First-principles data

Crystal, Symmetry, Case, Method, Remark, Surface energy [J m-2]
SrTe3O8, P42/m, (110) surface, r²SCAN, -, 0.63
Ag2ZnBr2Cl2, Pmn21, (210) surface, r2SCAN+rVV10, -, 0.27
monoclinic Nd2Er3Te6(1 0 -1) surface, No. 12, -, r2SCAN+rVV10, -, 0.56
K2SnSe3, P-1, (101) surface, r2SCAN+rVV10, -, 0.22
Hg2In5Te2, Cmce, (131) surface, r2SCAN+rVV10, perhaps lowered by a distortion, 0.48
Ti5AlSb2, I4/mcm, (110) surface, r²SCAN, -, 1.51
rhombohedral Ca4RuO6(11-20) surface, No. 167, -, r²SCAN, -, 0.99
monoclinic Pr6N5(0 2 1) surface, No. 12, -, r²SCAN, -, 1.04
orthorhombic KNdCdTe3(0 1 0) surface, No. 63, -, r²SCAN, -, 0.16
SrW4O12, Im-3m, (411) surface, r2SCAN+rVV10, -, 1.45
tetragonal ThMg(2 0 3) surface, No. 129, -, GGA-PBEsol, -, 1.08
CsLaZnTe3, Cmcm, (041) surface, r²SCAN, -, 0.27